DFT results

(11-20) NiAg surface (P-6m2), t_film = 6.7 Å
functional: r²SCAN
mean distance to the nearest neighbour: 2.473 Å
distance between the film's outermost nuclei: 5.749 Å
shortest distance between two atoms: 2.285 Å

(100) yttrium orthotantalate surface (P21), t_film = 5.1 Å
functional: GGA-PBEsol
mean distance to the nearest neighbour: 1.969 Å
distance between the film's outermost nuclei: 4.409 Å
shortest distance between two atoms: 1.843 Å